r2SCAN predicts that Mg11La (I41/amd) has a Drude plasma energy ħΩ_p of 3.01 eV, an RMS Fermi velocity of 4.96 ×10⁵ m/s, a figure of merit ρ0λ of 28.8 ×10⁻¹⁶ Ω m², a lowest Drude plasma frequency of 2.94 eV, a largest principal value of ωp of 3.14 eV and a ρλ product along the best axis of 27.0 ×10⁻¹⁶ Ω m².